DFT results

Li₂CaPd₂ (space group I4/mmm), wavelength: 633, thickness: 10 | DFT-PBEsol | chroma C*: 9 | share of sunlight that a flat surface absorbs: 39 % | share of daylight that a film 10 nm thick passes: 39 % | width of the hyperbolic range of photon energy: 0.09 eV
SrPb2Sn (space group P4/mmm), wavelength: 532, thickness: 10 | DFT-PBEsol | chroma C*: 2 | share of sunlight that a flat surface absorbs: 19 % | transmittance of daylight through a film 10 nm thick: 22 % | width of the hyperbolic range of photon energy: 0.00 eV | contrast of the reflectance between polarisations at 532 nm: 1 points
YFe₂SiC (space group Cmcm), wavelength: 633, thickness: 10 | DFT-PBEsol | chroma C*: 1 | share of sunlight that a flat surface absorbs: 47 % | share of daylight that a film 10 nm thick passes: 26 % | width of the hyperbolic range of photon energy: 0.00 eV
CaZn2Al2 (space group I4/mmm), wavelength: 633, thickness: 10 | DFT-PBEsol | chroma C*: 6 | share of sunlight that a flat surface absorbs: 36 % | share of daylight that a film 10 nm thick passes: 16 % | width of the hyperbolic range of photon energy: 0.00 eV
Mg3In (space group I4/mmm), wavelength: 300, thickness: 10 | DFT-PBEsol | chroma C*: 0.00 | share of sunlight that a flat surface absorbs: 12 % | transmittance of daylight through a film 10 nm thick: 20 % | width of the hyperbolic range of photon energy: 0.00 eV | contrast of the reflectance between polarisations at 300 nm: 3 points
Ca₃Pd (space group Cmcm), wavelength: 633, thickness: 10 | DFT-PBEsol | chroma C*: 17 | share of sunlight that a flat surface absorbs: 34 % | transmittance of daylight through a film 10 nm thick: 52 % | width of the hyperbolic range of photon energy: 0.00 eV | contrast of the reflectance between polarisations at 633 nm: 7 points
Li5Hg2Bi5 (space group I4mm), wavelength: 1000, thickness: 10 | r²SCAN+rVV10 | chroma C*: 4 | share of sunlight that a flat surface absorbs: 15 % | transmittance of daylight through a film 10 nm thick: 33 % | width of the hyperbolic range of photon energy: 0.00 eV | contrast of the reflectance between polarisations at 1000 nm: 32 points
CaInN (space group P4/nmm), wavelength: 633, thickness: 10 | r²SCAN+rVV10 | chroma C*: 8 | share of sunlight that a flat surface absorbs: 47 % | transmittance of daylight through a film 10 nm thick: 56 % | width of the hyperbolic range of photon energy: 1.47 eV | contrast of the reflectance between polarisations at 633 nm: 8 points